Within DFT-r2SCAN, rhombohedral CuLi₆Pt₂ [R3̄m] is found to have an interband ε2 at 3 eV of 11 and an interband ε2 at 5 eV of 3.0. PdAlTe2 [R3m] was studied in r²SCAN+rVV10, where its bare intraband plasma frequency ħω_p equals 3.29 eV, its minimum unscreened plasma energy over polarizations equals 2.03 eV, its first (lowest) plasmon energy equals 17.00 eV, its fraction of incident sunlight absorbed by an opaque specimen equals 60 %, its T_vis of a 10 nm film equals 62 % and its width of the hyperbolic region equals 0.05 eV. monoclinic F₆H₂Mn [C2/c] was studied in r²SCAN+U+rVV10, where its number of 3d electrons per manganese atom in filled states equals 4.6, its centroid of the occupied Mn 3d PDOS (E_VBM = 0) equals -3.63 eV, its number of 1s electrons per hydrogen atom in filled states equals 0.3, its centroid of the occupied H 1s PDOS (E_VBM = 0) equals -5.11 eV, its number of 2p electrons per fluorine atom in filled states equals 5.5 and its centroid of the occupied F 2p PDOS (E_VBM = 0) equals -2.28 eV. monoclinic MgPTe₃ [C2/m] was studied in r²SCAN+rVV10, where its theoretical smallest direct band-gap energy Eg,dir equals 1.14 eV and its theoretical band-gap energy (incl. SOC) equals 1.01 eV. monoclinic C₆H₁₉N₄O₇P [P2₁] was studied in r²SCAN+rVV10, where its mh* (∥ b) equals 16 m₀ and its hole effective mass along [001] equals 19 m₀. Cs2YbIBrCl2 [I4mm] was studied in r²SCAN+rVV10, where its average electron effective mass equals 0.36 m₀. Within DFT-r2SCAN, tetragonal In₂LaPd₂ [I4/mmm] is found to have an ε′(633 nm) of -7.1 and an imaginary part of the relative permittivity at 633 nm of 10. triclinic C₁₅H₁₁NOS₂ [P1̄] was studied in DFT-HSE06, where its theoretical bandgap equals 3.0 eV.